formula  symmetry  system  functional  vacuum work function [eV]
trigonal Cu$_7$Ni$_2$(10$\bar{1}$0) surface  P$\bar{3}$1m  d$_{slab}$ = 11.2 Å  HSE06  4.33